Computed values

| crystal | symmetry | case | method | remark | result |
|---|---|---|---|---|---|
| orthorhombic silicon phosphide | Cmc2₁ | - | HSE06+SOC | - | thermoelectric power of the undoped crystal at 900 K with density-of-states scattering -440 μV K⁻¹ |
| rhombohedral SrSn₂As₂ (strontium tin arsenide) | R3̄m | positive charge carriers (holes) | r2SCAN+SOC | The undoped crystal's own electrons and holes change the coefficient by 10 μV/K or more up to 10¹⁹ per cm³ at 300 K, up to 10²⁰ at 600 K and up to 10²⁰ at 900 K, and the second set's often at heavier doping and lower temperature too. Those values, of which some even have their sign reversed, hang on the gap, and on giving electrons and holes the same relaxation time. r2SCAN usually makes a gap too narrow. HSE06 gives these bands a gap of 0.03 eV | S at carrier concentration 1e+18 cm⁻³ and T = 900 K -69 μV K⁻¹; S at carrier concentration 1e+19 cm⁻³ and T = 900 K -53 μV K⁻¹; S at carrier concentration 1e+20 cm⁻³ and T = 900 K 82 μV K⁻¹ |
| orthorhombic In₂IrO₆ (indium iridium oxide) | Pnnm | at 600 K | r²SCAN | - | phonon frequency at 50% of cumulative κ_lat (grain size 100 nm) 60 1/cm; phonon frequency at 90% of cumulative κ_lat (grain size 100 nm) 173 1/cm |
| monoclinic Ga₂Si₂O₇ | P2₁/c | at 600 K | r²SCAN | - | upper cut-off frequency enclosing 50% of the integrated spectral thermal conductivity κ(ω) 67 1/cm; upper cut-off frequency enclosing 90% of the integrated spectral thermal conductivity κ(ω) 205 1/cm |
| orthorhombic La₂HfSe₅ (lanthanum hafnium selenide) | Pnma | - | r²SCAN | - | La phonon band center 104 1/cm; Hf phonon band center 110 1/cm; Se phonon band center 142 1/cm |
| α-strontium aluminate | - | - | r²SCAN | - | dE_g/dT due to thermal expansion at 300 K -0.14 meV/K; band gap shift due to zero-point lattice expansion -47 meV; thermal expansion (TE) correction to the static-lattice bandgap at 300 K -74 meV |
| Cs2PtH4 | P42/mnm | electrons | r2SCAN+SOC | - | peak relaxation-time-normalized power factor at 300 K 19 ×10¹⁰ W/(m K² s); peak relaxation-time-normalized power factor at 600 K 32 ×10¹⁰ W/(m K² s); peak relaxation-time-normalized power factor at 900 K 40 ×10¹⁰ W/(m K² s) |
| HfAl4C4 | P-3m1 | - | r²SCAN | - | avg. on-site spring constant k of Hf 246 N/m; avg. on-site spring constant k of Al 258 N/m; avg. on-site spring constant k of C 273 N/m |